Simulation summary

## VCaTlBr6 (C2/c, no. 15)
r²SCAN+U+rVV10 results
mean Bader basin volume V_Bader of Tl: 32.3 Å³
mean Bader basin volume V_Bader of Ca: 13.7 Å³
mean Bader basin volume V_Bader of V: 10.4 Å³
mean Bader basin volume V_Bader of Br: 39.1 Å³

## Fe3Zr2Ge (P6_3/mmc, no. 194)
r2SCAN results
mean Bader basin volume V_Bader of Zr: 14.4 Å³
mean Bader basin volume V_Bader of Fe: 14.5 Å³
mean Bader basin volume V_Bader of Ge: 18.1 Å³